First-principles data

r²SCAN gives monoclinic hafnium dioxide (strained +3.38% in shear between [001] and [010]) (remark: doubtful: two programs disagree under PBEsol) a maximum first-shell bond length around oxygen of 2.290 Å.

r²SCAN predicts that orthorhombic InBiO4 (space group Cmmm, no. 65) ((001)-plane biaxial strain: -1.5%) has a maximum first-shell bond length around oxygen of 2.150 Å and an out-of-plane strain normal to (001) of 1.199 %.

r2SCAN+rVV10 gives massicot (plumbous oxide) ((100)-plane biaxial strain: +1%) a maximum first-shell bond length around oxygen of 2.483 Å and an out-of-plane strain normal to (100) of -0.531 %.

rVV10 predicts that monoclinic diantimony trioxide (Sb2O3) (space group P21/c, no. 14) ((010)-plane biaxial strain: -3.6%) has a maximum first-shell bond length around oxygen of 2.449 Å and an out-of-plane strain normal to (010) of 5.899 %.

r²SCAN predicts that R-niobia (strained +5.4% in shear between [010] and [001]) has a maximum first-shell bond length around oxygen of 2.197 Å.

HSE predicts that fergusonite lutetium orthoniobate (space group C2/c, no. 15) ((001)-plane biaxial strain: +2%) has a maximum first-shell bond length around oxygen of 1.886 Å and an out-of-plane strain normal to (001) of -1.923 %.

r²SCAN gives CuNbO3 (space group C2/m) (+1.6% biaxial strain in the (001) plane) a maximum first-shell bond length around oxygen of 2.085 Å and an out-of-plane strain normal to (001) of -0.457 %.

HSE predicts that triclinic MgBi4O8 (space group P-1, no. 2) ((001)-plane biaxial strain: -2%) has a maximum first-shell bond length around oxygen of 2.377 Å and an out-of-plane strain normal to (001) of 1.359 %.

r²SCAN gives orthorhombic Ru2CuPtO8 (space group Immm, no. 71) ((100)-plane biaxial strain: -1.5%) a maximum first-shell bond length around oxygen of 2.025 Å and an out-of-plane strain normal to (100) of 1.289 %.

r²SCAN predicts that orthorhombic potassium aurate(III) (KAuO2) (space group Cmcm, no. 63) ((001)-plane biaxial strain: +0.75%) has a maximum first-shell bond length around oxygen of 2.011 Å and an out-of-plane strain normal to (001) of -0.198 %.

HSE gives HP-clinoenstatite magnesium metasilicate ((001)-plane biaxial strain: -0.75%) a maximum first-shell bond length around oxygen of 1.675 Å and an out-of-plane strain normal to (001) of 0.246 %.

r²SCAN gives Na2Hf2O5 (space group C2/m) (-0.75% uniaxial strain along [100]) a maximum first-shell bond length around oxygen of 2.614 Å.

r²SCAN gives orthorhombic Ba2CuO3 (space group Immm, no. 71) a maximum first-shell bond length around oxygen of 2.059 Å.

r2SCAN+D3(BJ) predicts that triclinic C2F6O3 (space group P-1, no. 2) (under an applied pressure of 4.5 GPa) has a maximum first-shell bond length around oxygen of 1.424 Å and a ΔV/V_0 of -19.00 %.

r²SCAN gives B-tantalum(V) oxide ((001)-plane biaxial strain: -1.5%) a maximum first-shell bond length around oxygen of 2.177 Å and an out-of-plane strain normal to (001) of 1.195 %.

HSE gives orthorhombic CoPt3O6 (space group Cmmm, no. 65) (under an applied pressure of 4 GPa) (remark: not the ground state) a maximum first-shell bond length around oxygen of 2.157 Å and a ΔV/V_0 of -1.663 %.